## amorphous Al$_2$O$_3$ with 7.2×10¹⁴ OH/cm², reaction O-H* + MoOCl4 → O-MoOCl3* + HCl at a full inhibitor layer of acetic acid (bound by AcOH + OH* → C2H3O2* + H2O; 5.4 per nm²), 1.11 nm² cell
r2SCAN+rVV10 results
remark: one patch of a glass that a learned potential made; the reference layer relaxed to a lower form; the slab has a lower form
r‡(H–Cl) for the reacting atoms: 1.54 Å
r‡(Mo–O) for the reacting atoms: 1.94 Å
r‡(O–H) for the reacting atoms: 1.27 Å
r‡(Mo–Cl) for the reacting atoms: 2.80 Å

## amorphous TiO$_2$ with 4.1×10¹⁴ OH/cm², reaction O-H* + MoO2Cl2 → O-MoO2Cl* + HCl at a full inhibitor layer of acetic acid (bound by AcOH + OH* → C2H3O2* + H2O; 4.1 per nm²), less one molecule per cell,, 1.46 nm² cell
r2SCAN+rVV10 results
remark: one patch of a glass that a learned potential made
r‡(H–Cl) for the reacting atoms: 1.58 Å
r‡(Mo–O) for the reacting atoms: 1.97 Å
r‡(O–H) for the reacting atoms: 1.16 Å
r‡(Mo–Cl) for the reacting atoms: 3.04 Å

## amorphous SiO2 with 4.1 OH per nm², reaction [C4H9O3P]H* + MoO2Cl2 → [C4H9O3P]MoO2Cl* + HCl at a full inhibitor layer of butylphosphonic acid (bound by BuPO3H2 + OH* → PC4H10O3* + H2O; 3.4 per nm²), 1.45 nm² cell
r2SCAN+rVV10 results
remark: one patch of a glass that a learned potential made; the slab has a lower form
r‡(H–Cl) for the reacting atoms: 1.47 Å
r‡(Mo–O) for the reacting atoms: 2.29 Å
r‡(O–H) for the reacting atoms: 1.30 Å
r‡(Mo–Cl) for the reacting atoms: 2.81 Å

## amorphous Ta2O5 with 4.7 OH per nm², reaction O-H* + HfCl4 → O-HfCl3* + HCl at a full inhibitor layer of (dimethylamino)trimethylsilane (bound by SiMe3(NMe2) + H* → SiC3H9* + C2H7N; 3.9 per nm²), 1.27 nm² cell
r2SCAN+rVV10 results
remark: an unconfirmed saddle; one patch of a glass that a learned potential made; the slab has a lower form
r‡(H–Cl) for the reacting atoms: 1.39 Å
r‡(Hf–O) for the reacting atoms: 2.25 Å
r‡(O–H) for the reacting atoms: 1.45 Å
r‡(Hf–Cl) for the reacting atoms: 2.72 Å